Calculated properties

Calculations on the (100) surface of BaNiRuGe₂ (I-4m2) (film thickness 8.1 Å) with r²SCAN yield a surface energy per unit area of 1.14 J m-2.
Calculations on the (100) surface of Hf₂Si (I4/mcm) (film thickness 6.5 Å) with HISS (remark: doubtful: it includes the strain energy of another functional's geometry) yield a surface energy per unit area of 2.91 J m-2.
Calculations on NpI₃ (Cmcm) with rVV10 yield a volume per atom of 38.0 Å3/atom.
With r²SCAN, we obtain for Mg_Co (q = 0) in MgZrCo (Cmcm) (36-site supercell) a near-Fermi-level density of states (DOS, window half-width ≈ 0.4 eV) of 0.672 states/eV per atom.